4H-SiC in P63mc, Al on C's site, 4H polytype, hexagonal (h) C site, charge +1, 2 unpaired electrons / HSE06 hybrid DFT (remark: its small supercell probably lowers the symmetry; from a small supercell, whose images affect the defect strongly) / distance from Al to Si (the nearest Si): 2.19 Å / stretching force constant between Al and Si (the nearest Si): 17.4 eV/Å² / distance from Al to Si (the 2nd to 4th nearest Si): 2.25 Å / stretching force constant between Al and Si (the 2nd to 4th nearest Si): 12.1 eV/Å²